First-principles data

| compound | case | functional | remark | result |
|---|---|---|---|---|
| InGaZnO4 quenched into the amorphous state at 3 K ps⁻¹ | O atom (bonded to 2 In, 1 Ga and 1 Zn; 3.35 Å from the defect) at interstitial H (charge +1; as a hydroxyl; nearest metals Ga at 2.3 Å, Ga at 2.4 Å, In at 2.6 Å, Ga at 3.0 Å and Ga at 3.0 Å) | LAK on r2SCAN geometries | such values missed their lab check; a learned potential made the glass | electric quadrupole coupling constant C_Q of the O-17 nucleus 2.05 MHz |
| Ru(0001) with a terrace F coverage of 1.0 nm⁻² | etch step *RuF3 + *F → RuF4(g) (the Ru is an adatom, and takes F from the terrace), 1.01 nm² cell | transition-state theory on rev-vdW-DF2//r2SCAN+rVV10 | not checked against measurements; a higher saddle may lie on the way; a structure isn't fully relaxed; the products lie above the transition state | decimal logarithm of the rate constant for surmounting the barrier (s⁻¹) at T = 25 °C 1.7; decimal logarithm of the rate constant for surmounting the barrier (s⁻¹) at T = 250 °C 6.4; decimal logarithm of the rate constant for surmounting the barrier (s⁻¹) at T = 600 °C 8.8 |